CH₂C(O)CHC_ads on molybdenum (110) by rev-vdW-DF2 -> nearest-neighbour C_ads–Mo_surf distance 2.09 Å, nearest-neighbour O_ads–Mo_surf distance 2.12 Å, longest C-C bond length in the adsorbate 1.46 Å, longest carbon-hydrogen bond length in the adsorbate 1.11 Å, intra-adsorbate C–O bond length 1.37 Å